Simulation summary

RPBE predicts that the sulfur-carbon pair (S_Ge–C_Ge) in Ge (trigonal C_3v center with net charge +1, cell parameters taken from experiment) has an average C–Ge bond length (3 bonds of the defect C, 64-site supercell, single k-point) of 1.973 angstrom and an average S–Ge bond length (3 bonds of the defect S, 64-site supercell, single k-point) of 2.410 angstrom.